Simulation summary

MnPd$_2$PtO$_6$ (No. 65), (001) plane strained biaxially by +0.75% by LDA+U → magnetic moment per atom 0.46 μB/atom
ordered Ga$_{0.4}$Al$_{0.6}$P$_{0.8}$As$_{0.2}$ (No. 44), (010) plane strained biaxially by -1.2% by DFT (r2SCAN) → strain energy 3.536 meV atom⁻¹, mean in-plane stress (negative in compression) -2.284 GPa